First-principles data

According to rev-vdW-DF2, an ordered monolayer of the thiol C4H10S (R-SH → RS* + ½ H2, R = butyl) on pristine (110) facet of W (4.04 molecules per nm², 2 per cell) (remark: not checked against measurements) has a reaction energy per molecule relative to the uncoated surface and gas-phase molecules (negative = favorable) of -2.67 eV, a ΔE_rxn per unit area (vs uncoated surface + gas, negative if exothermic) of -10.8 eV/nm² and a φ (uncoated substrate) of 5.10 eV.
According to rev-vdW-DF2, an ordered monolayer of the amine C18H39N (R-NH2 → RNH2*, R = octadecyl) on bare (101) surface of anatase TiO2 (3.45 molecules per nm², 2 per cell) (remark: not checked against measurements) has a reaction energy per molecule relative to the uncoated surface and gas-phase molecules (negative = favorable) of -2.63 eV and a ΔE_rxn per unit area (vs uncoated surface + gas, negative if exothermic) of -9.0 eV/nm².
According to optB88-vdW on rev-vdW-DF2 geometries, an ordered monolayer of the alkyne C10H18 (R-C≡CH → RCC* + ½ H2, R = octyl) on pristine (110) facet of Mo (4.77 molecules per nm², 1 per cell) (remark: not checked against measurements) has a reaction energy per molecule relative to the uncoated surface and gas-phase molecules (negative = favorable) of -4.05 eV.
According to optB88-vdW on rev-vdW-DF2 geometries, an ordered monolayer of the alcohol C18H38O (R-OH → RO* + ½ H2, R = octadecyl) on pristine (0001) facet of Ru (5.29 molecules per nm², 1 per cell) (remark: not checked against measurements) has a reaction energy per molecule relative to the uncoated surface and gas-phase molecules (negative = favorable) of -2.75 eV.
At the optB88-vdW on rev-vdW-DF2 geometries level, an ordered monolayer of the thiol C4H10S (R-SH → RS* + ½ H2, R = butyl) on pristine (111) facet of Pt (5 molecules per nm², 1 per cell) (remark: not checked against measurements) shows a reaction energy per molecule relative to the uncoated surface and gas-phase molecules (negative = favorable) of -1.78 eV.
At the r2SCAN+rVV10 on rev-vdW-DF2 geometries level, an ordered monolayer of the alcohol C10H5F17O (R-OH → RO* + H*, R = 1H,1H,2H,2H-perfluorodecyl, H* on a surface anion) on bare m-HfO2(-111) surface (2.29 molecules per nm², 1 per cell) (remark: not checked against measurements) shows a reaction energy per molecule relative to the uncoated surface and gas-phase molecules (negative = favorable) of -2.65 eV.
At the optB88-vdW on rev-vdW-DF2 geometries level, an ordered monolayer of the alcohol C4H10O (R-OH → RO* + ½ H2, R = butyl) on bare Co(0001) (5.44 molecules per nm², 2 per cell) (remark: not checked against measurements) shows a reaction energy per molecule relative to the uncoated surface and gas-phase molecules (negative = favorable) of -1.10 eV.
At the optB88-vdW on rev-vdW-DF2 geometries level, an ordered monolayer of the phosphonic acid C12H27O3P (R-PO(OH)2 → RPO3H* + H*, R = dodecyl, H* on a surface anion) on pristine α-Al2O3(0001) (3.41 molecules per nm², 2 per cell) (remark: not checked against measurements; protons moved, so the layer isn't quite the equation's product; includes a rearrangement of the surface) shows a reaction energy per molecule relative to the uncoated surface and gas-phase molecules (negative = favorable) of -5.09 eV.
At the r2SCAN+rVV10 on rev-vdW-DF2 geometries level, an ordered monolayer of the sulfonic acid C6H6O3S (R-SO3H → RSO3* + ½ H2, R = phenyl) on pristine (111) facet of Cu (5.21 molecules per nm², 2 per cell) (remark: not checked against measurements) shows a reaction energy per molecule relative to the uncoated surface and gas-phase molecules (negative = favorable) of -1.14 eV and a φ (uncoated substrate) of 4.95 eV.
At the r2SCAN+rVV10 on rev-vdW-DF2 geometries level, an ordered monolayer of the thiol C2H6S (R-SH → RS* + ½ H2, R = ethyl) on bare Ta(110) (5.21 molecules per nm², 2 per cell) (remark: not checked against measurements) shows a reaction energy per molecule relative to the uncoated surface and gas-phase molecules (negative = favorable) of -3.02 eV and a φ (uncoated substrate) of 5.02 eV.
At the BEEF-vdW on rev-vdW-DF2 geometries level, an ordered monolayer of the thiol C6H6S (R-SH → RS* + ½ H2, R = phenyl) on bare Ag(111) (4.63 molecules per nm², 2 per cell) (remark: not checked against measurements; without the metal adatoms that real thiolates bind) shows a reaction energy per molecule relative to the uncoated surface and gas-phase molecules (negative = favorable) of -0.52 eV.
At the r2SCAN+rVV10 on rev-vdW-DF2 geometries level, an ordered monolayer of the silanetriol C11H26O3Si (O-H* + R-Si(OH)3 → O-Si(OH)2R* + H2O, R = undecyl) on β-Si3N4(0001) with 6.0 OH and 6.0 NH per nm² (2 molecules per nm², 1 per cell) (remark: not checked against measurements; the silanes aren't cross-linked) shows a reaction energy per molecule relative to the uncoated surface and gas-phase molecules (negative = favorable) of -1.47 eV.
At the BEEF-vdW on rev-vdW-DF2 geometries level, an ordered monolayer of the amine C18H39N (R-NH2 → RNH2*, R = octadecyl) on bare Cu2O(111) (4.84 molecules per nm², 3 per cell) (remark: not checked against measurements; a non-stoichiometric surface may be more stable; not every molecule is bonded to the surface; includes a rearrangement of the surface) shows a reaction energy per molecule relative to the uncoated surface and gas-phase molecules (negative = favorable) of -2.16 eV.
At the rev-vdW-DF2 level, an ordered monolayer of the carboxylic acid C7H6O2 (R-COOH → RCOO* + H*, R = phenyl, H* on a surface anion) on bare m-ZrO2(-111) surface (4.51 molecules per nm², 2 per cell) (remark: not checked against measurements) shows a reaction energy per molecule relative to the uncoated surface and gas-phase molecules (negative = favorable) of -2.23 eV and a ΔE_rxn per unit area (vs uncoated surface + gas, negative if exothermic) of -10.0 eV/nm².
According to rev-vdW-DF2, an ordered monolayer of the aminosilane C16H34F3NSi (O-H* + R-SiMe2(NMe2) → O-SiMe2R* + HNMe2, R = 12,12,12-trifluorododecyl) on (0001)-oriented alpha-quartz SiO2 substrate with 9.7 geminal surface hydroxyls per nm² (3.25 molecules per nm², 2 per cell) (remark: not checked against measurements) has a reaction energy per molecule relative to the uncoated surface and gas-phase molecules (negative = favorable) of -0.96 eV and a ΔE_rxn per unit area (vs uncoated surface + gas, negative if exothermic) of -3.1 eV/nm².
According to rev-vdW-DF2, an ordered monolayer of the alkyne C10H18 (Ge-H* + R-C≡CH → Ge-CH=CHR*, R = octyl) on (2×1) phase of H on Ge(100) with all dimers doubly occupied (one H per dimer atom) (3.13 molecules per nm², 1 per cell) (remark: not checked against measurements) has a reaction energy per molecule relative to the uncoated surface and gas-phase molecules (negative = favorable) of -2.49 eV and a ΔE_rxn per unit area (vs uncoated surface + gas, negative if exothermic) of -7.8 eV/nm².